Compound & Space group & System & Theory & Remark & IP [eV] \\
\hline
(1 0 0)-oriented Cs$_2$I$_6$Pd surface & I4/mmm & 4.6 Å film & DFT (PBEsol) & - & 5.6 \\
Si$_{2}$CGe(1 0 0) surface & Pmn2$_{1}$ & 10.0 Å slab & DFT (PBE) & - & 4.8 \\
InBP2 & R3m & (11-20) surface, 5.5 Å film & DFT (PBE) & - & 4.2 \\
Cu$_{3}$BrI$_{2}$(1 0 0) surface & Imm2 & 8.5 Å slab & PW91 & - & 4.2 \\
MgCd2Zn2Te5 & R3m & (11-20) surface, 6.7 Å film & DFT-LDA & - & 5.5 \\
Sn2CGe & R3m & (11-20) surface, 4.0 Å film & DFT (PBEsol) & - & 4.5 \\
AlBN$_{2}$(11-20) surface & P3m1 & 7.1 Å slab & DFT (PBE) & - & 4.9 \\
InSbSeTe2 & R3m & sheet, 2 layers & vdW-DF-C09 & doubtful & 4.4 \\
1T-hafnium(IV) selenide & P-3m1 & 2D sheet, 3 layers thick & PBE+D3(BJ) & - & 5.4 \\
Bi$_{3}$SbS$_{6}$ & - & 2D sheet & BLYP & doubtful & 5.3 \\
Al2PAs & P3m1 & (11-20) surface, 5.9 Å film & HSE06 hybrid DFT & - & 6.0 \\
ordoñezite (zinc antimonate) & - & (0 0 1) facet, 9.3 Å slab & DFT (PBEsol) & - & 7.3 \\